Within PET-OMat-S (machine-learned potential), orthorhombic Hf4ZrC2N3 (Imm2) (remark: without LO-TO splitting) is found to have a highest Γ-point phonon frequency of 595 cm^-1. Within PET-OMAD-S (machine-learned potential), monoclinic AgCu2Al3 (P2/m) (remark: without LO-TO splitting) is found to have a highest Γ-point phonon frequency of 320 cm^-1. Within PET-OMAD-S (machine-learned potential), monoclinic PtCu6 (C2/m) (remark: without LO-TO splitting) is found to have a highest Γ-point phonon frequency of 242 cm^-1. Within GGA-PBEsol, orthorhombic HfZr2TiN2 (Amm2) (remark: without LO-TO splitting) is found to have a highest Γ-point phonon frequency of 573 cm^-1. monoclinic AlNbN2Br2 (Pm) was studied in PBE+D3(BJ) (remark: without LO-TO splitting), where its highest Γ-point phonon frequency equals 730 cm^-1. Within GGA-PBEsol, tetragonal Hf2ZrCN2 (I4mm) (remark: without LO-TO splitting) is found to have a highest Γ-point phonon frequency of 577 cm^-1. orthorhombic Ga3Al2As4Sb (Imm2) was studied in GGA-PBE (remark: without LO-TO splitting), where its highest Γ-point phonon frequency equals 360 cm^-1. rhombohedral IrCo6 (R-3) was studied in GGA-PBEsol (remark: without LO-TO splitting), where its highest Γ-point phonon frequency equals 251 cm^-1. double perovskite LiLa2TaO6 was studied in SevenNet-l3i5 (machine-learned potential) (remark: without LO-TO splitting), where its highest Γ-point phonon frequency equals 705 cm^-1. monoclinic CoCu2 (C2/m) was studied in EAM (force field) (remark: without LO-TO splitting), where its highest Γ-point phonon frequency equals 294 cm^-1. monoclinic Hg4S2SeTe (Cm) was studied in GGA-PBEsol (remark: without LO-TO splitting), where its highest Γ-point phonon frequency equals 254 cm^-1. monoclinic Zn3STe2 (Cm) was studied in Stillinger-Weber (force field) (remark: without LO-TO splitting), where its highest Γ-point phonon frequency equals 417 cm^-1. Within SevenNet-l3i5 (machine-learned potential), cubic Hf2RuNi (Fm-3m) (remark: without LO-TO splitting) is found to have a highest Γ-point phonon frequency of 115 cm^-1. monoclinic Ni3In2Bi2 (C2/m) was studied in MACE-MPA-0 (machine-learned potential) (remark: without LO-TO splitting), where its highest Γ-point phonon frequency equals 178 cm^-1. orthorhombic Ti2VCN2 (Immm) was studied in PET-OMat-S (machine-learned potential) (remark: without LO-TO splitting), where its highest Γ-point phonon frequency equals 680 cm^-1. Within MACE-MPA-0+D3(BJ) (machine-learned potential), rhombohedral MoSeTe (R3m) (remark: without LO-TO splitting) is found to have a highest Γ-point phonon frequency of 298 cm^-1. tetragonal Co2NiCu (I4/mmm) was studied in EAM (force field) (remark: without LO-TO splitting), where its highest Γ-point phonon frequency equals 310 cm^-1. Within MACE-MPA-0 (machine-learned potential), orthorhombic Hf3ZrN4 (Imm2) (remark: without LO-TO splitting) is found to have a highest Γ-point phonon frequency of 594 cm^-1. tetragonal RuIrZnSn (P4mm) was studied in GGA-PBEsol (remark: without LO-TO splitting), where its highest Γ-point phonon frequency equals 224 cm^-1. Within MACE-MPA-0 (machine-learned potential), orthorhombic FeCoNi (Imm2) (remark: without LO-TO splitting) is found to have a highest Γ-point phonon frequency of 222 cm^-1. TaNbAl6 (C2/m) was studied in MACE-MPA-0 (machine-learned potential) (remark: without LO-TO splitting), where its highest Γ-point phonon frequency equals 371 cm^-1. trigonal AuCuSnBi (P3m1) was studied in GGA-PBE (remark: without LO-TO splitting), where its highest Γ-point phonon frequency equals 177 cm^-1. Within SevenNet-0 (machine-learned potential), tetragonal NiAgIn4 (I422) (remark: without LO-TO splitting) is found to have a highest Γ-point phonon frequency of 146 cm^-1. LiAg3Cl4 (C2/m) was studied in PET-OMat-S+D3(BJ) (machine-learned potential) (remark: without LO-TO splitting), where its highest Γ-point phonon frequency equals 234 cm^-1. Within PET-MAD-S 1.6+D3(BJ) (machine-learned potential), monoclinic Sb4S3Se3 (Pm) (remark: without LO-TO splitting) is found to have a highest Γ-point phonon frequency of 317 cm^-1. Within GGA-PBE, orthorhombic IrNiSi2 (Pmc2_1) (remark: without LO-TO splitting) is found to have a highest Γ-point phonon frequency of 422 cm^-1. Within GGA-PBEsol, orthorhombic PdNiGe2 (Pmn2_1) (remark: without LO-TO splitting) is found to have a highest Γ-point phonon frequency of 275 cm^-1. Within PET-OMat-S (machine-learned potential), tetragonal CoAuAgGa (P4mm) (remark: without LO-TO splitting) is found to have a highest Γ-point phonon frequency of 219 cm^-1. monoclinic GeSi3C3Sn (Cm) was studied in GGA-PBEsol (remark: without LO-TO splitting), where its highest Γ-point phonon frequency equals 723 cm^-1. tetragonal W4Mo3 (I4/mmm) was studied in EAM (force field) (remark: without LO-TO splitting), where its highest Γ-point phonon frequency equals 242 cm^-1. orthorhombic Ti2WGe6 (C222) was studied in GGA-PBEsol (remark: without LO-TO splitting), where its highest Γ-point phonon frequency equals 298 cm^-1. Within PET-OMat-S (machine-learned potential), monoclinic Sc3Ga2N5 (C2/m) (remark: without LO-TO splitting) is found to have a highest Γ-point phonon frequency of 602 cm^-1.